With r2SCAN+D4, we obtain for AgZnGaSe3 (Cm) (remark: doubtful: it includes the strain energy of another functional's geometry) a formation energy of -0.61 eV atom⁻¹. Calculations on GaAlS2Se (Cm) (-0.5% biaxial strain in the (100) plane) with GW (G0W0@HSE06) yield a calculated direct band gap of 3.689 eV. With TPSS, we obtain for MnTe (F-43m, No. 216) (remark: not the ground state) a net magnetic moment μ of 2.50 μ_B/atom. Calculations on Ba$_5$PbSr$_2$Ta$_4$O$_{18}$ (P-6, No. 174) with HSE yield a volumetric mass density of 7.003 g/cm3, an average nearest-neighbor distance of 2.128 Å, a cell length a of 6.067 Å, a lattice constant c of 15.48 Å, an average bond length from Ba to its 6 closest atoms of 2.773 Å and an average bond length from Pb to its 6 closest atoms of 2.816 Å. Calculations on Ba$_4$Hf$_3$PbO$_{12}$ (P4/mmm, No. 123) with GGA-PBEsol (remark: doubtful: two programs disagree under PBEsol) yield a static k value of 52.2. Calculations on Rb$_2$CaCl$_2$Br$_2$ (I4/mmm, No. 139) with r²SCAN yield a volume per atom of 35.3 Å³ per atom. Calculations on C40 CrSi$_2$ (P6$_2$22, No. 180) ((0001)-plane biaxial strain: -1%) with BLYP yield a frequency of the lowest Γ-point optical mode (negative values denote imaginary frequencies) of 203.7 cm^-1. With HSE, we obtain for LiNi7 (Fm-3m) (on the lattice of PtNi7) a calculated electronic band gap of 0.00 eV.